| compound | symmetry | system | measured | functional | result |
|---|---|---|---|---|---|
| CuAlGe2Si4As4 | C222, no. 21 | - | - | DFT-HSE06 | volume 21.3 Å³ per atom |
| Cd2SiTe4 | I-4, no. 82 | - | - | r2SCAN+rVV10 | formation energy -0.33 eV per atom |
| Mg2CdB2 | R-3m, no. 166 | spin-orbit: if heavy | - | isotropic Eliashberg theory in r2SCAN | superconducting temperature by isotropic Eliashberg theory 0.0 K |
| KNaLiP7 | Pbca | - | - | DFT-r2SCAN | volume 24.1 Å³ per atom |
| Cs16Pb4Hf3O12 | P-43n, no. 218 | - | - | DFT-HSE06 | volume 30.9 Å³ per atom |
| Sr3Cu4O8 | Ibam, no. 72 | - | - | r2SCAN+U | shear modulus 36 GPa; Young's modulus 97 GPa |
| Hf2Ta2O9 | C2/c | - | - | DFT-HSE06 | calculated least direct gap 5.01 eV; calculated band gap with spin-orbit coupling 4.88 eV |
| Y2S3 | P63/m | - | Y2S3 (monoclinic, P21/m): band gap 2.58 eV | DFT-HSE06 | calculated band gap 2.66 eV |
| Ge5Te6 | Cc, no. 9 | - | - | DFT-r2SCAN | magnetic moment 0.00 μB per atom |
| Cs3AgAl4O8 | Pca21, no. 29 | - | - | DFT-r2SCAN | free path beyond which half of the heat is carried at 300 K by the Boltzmann equation in r2SCAN 1.8 nm; share of the heat-carrying phonons' scattering that is by four-phonon collisions at 300 K by the Boltzmann equation in r2SCAN 10.6 % |
| AlSi8As | R3m, no. 160 | - | - | DFT-HSE06 | least vertical distance from the electrons' band to the next, near its edge, in HSE06, up to 5 eV 0.29 eV |
| Cu3TaTe4 | P-43m | carriers: holes | - | a model fitted to full electron-phonon transport (PBEsol, on bands fitted to HSE06's, with spin-orbit coupling) | best power factor with holes, as a mean over directions, by a model fitted to full matrix elements 46 μW/(cm K²) |